{"compound": "α-cristobalite SiO₂(101) surface with 4.9 single silanol groups/nm²", "system": "reaction O-Zr(NMe2)3* + H2 → O-ZrH(NMe2)2* + HNMe2 (co-reactant's ligand exchange; following O-H* + Zr(NMe2)4 → O-Zr(NMe2)3* + HNMe2; the grafted Zr is bonded to one O and one OH of the surface), 1.63 nm² cell", "method": "transition-state theory on RPBE//r2SCAN+rVV10", "remark": "r2SCAN+rVV10 missed its lab check on barriers; the starting surface has a lower form", "log10 of the reaction rate per free site (s⁻¹) from the gas phase at 1 Torr and 100 °C": -12.3, "log10 of the reaction rate per free site (s⁻¹) from the gas phase at 1 Torr and 200 °C": -8.9, "log10 of the reaction rate per free site (s⁻¹) from the gas phase at 1 Torr and 300 °C": -6.7, "log10 of the reaction rate per free site (s⁻¹) from the gas phase at 1 Torr and 400 °C": -5.1}
{"compound": "acetic acid adsorbed on Si(111), with one OH on each top Si atom", "system": "coverage 0.87 per nm², intact", "method": "HSE06-D3//r2SCAN+rVV10", "remark": "not checked against measurements; an idealized termination", "adsorption energy (negative if bound) [eV]": -0.76}
{"compound": "Mg-substituted polar orthorhombic HfO₂ with Mg on 3.12% of cation sites and 1.56% of the O sites vacant to compensate it", "system": "clamped to the polar phase's (001) plane at +2% biaxial strain, in its own lowest orientation, one quasi-random Hf31MgO63 cell", "method": "LDA", "remark": "not checked against measurements", "relative energy with respect to the ferroelectric Pca2_1 film [meV per formula unit]": -14.3}
{"compound": "sublimation 1/2 Al2(C7H17N2O)2(Me)4(s) → AlC9H23N2O(g) (C7H17N2O has SMILES CN(C)CC([O-])CN(C)C)", "system": "molecular crystal, space group P-1, 1 formula unit per primitive cell, hypothetical packing copied from the In analogue, an ordered model of a disordered crystal", "method": "r2SCAN+rVV10//rev-vdW-DF2", "remark": "the same calculation in rev-vdW-DF2 missed its lab check on differences between like compounds", "ΔH_sub(298 K) [kJ/mol]": 135.2}
{"compound": "reaction CH₃NC(CH₂)NCH₂* → CH₃NC(CH₂)N* + CH₂* on Al/Cu-terminated η2-CuAl(001) (axes b < c < a)", "method": "rev-vdW-DF2", "TS C···N distance (bond cleavage) [Å]": 2.08, "modulus of the imaginary harmonic frequency of the transition structure on a rigid slab [cm-1]": 454, "net atomic Bader charges summed over the adsorbate in the transition state [e]": -2.48, "zero-point energy correction to the forward activation energy [eV]": -0.10}
{"compound": "gallium monophosphide", "system": "Ruᵢ diffusion, path: the lowest for long-range travel, charge 0", "method": "HSE06", "remark": "not checked against measurements", "minimum eigenvalue of ΔP_ij = P_ij(saddle) − ⟨P_ij(ground state)⟩, averaged over orientations, P being the elastic dipole tensor (positive for expansion) [eV]": 1.4, "ΔP_2 (ΔP_1 ≤ ΔP_2 ≤ ΔP_3), principal values of the saddle-point elastic dipole minus the orientation-averaged ground-state dipole, positive = expansive [eV]": 5.6, "largest principal value of the saddle-point elastic dipole tensor relative to the orientationally averaged ground-state dipole tensor (positive for lattice expansion) [eV]": 6.5}
{"compound": "decomposition of CH₃CH₂I* into C₂H₅* and I* over Ru(0001) with MeCp preadsorbed at 1.9 × 10¹⁴ cm⁻²", "system": "1.59 nm² cell", "method": "rev-vdW-DF2", "remark": "further bonds break past the saddle", "TS C···I distance (bond cleavage) [Å]": 2.66, "modulus of the imaginary harmonic frequency of the transition structure on a rigid slab [cm-1]": 59, "net atomic Bader charges summed over the adsorbate in the transition state [e]": -0.14, "zero-point energy correction to the forward activation energy [eV]": -0.09}
{"compound": "the product complex of the gas-phase ligand exchange Zr(CH3)F3 + Al(CH3)3 → Zr(CH3)2F2 + Al(CH3)2F", "system": "singlet", "method": "r2SCAN-D4//ωB97X-D3(BJ)", "remark": "not checked against measurements", "enthalpy minus the summed enthalpies of the isolated reactants, all at 298 K [kJ/mol]": -123.2}